Simulation summary

[DFT (r2SCAN)] CaYPtZn (No. 38): volume-normalised absorption cross-section of a small spherical particle in water over 400–700 nm = 29 μm²/μm³, volume-normalised absorption cross-section of a small spherical particle in water over 700–1350 nm = 4.8 μm²/μm³
[DFT (r2SCAN)] FePt4ZnGa2 (No. 123): enthalpy of formation = -0.53 eV/atom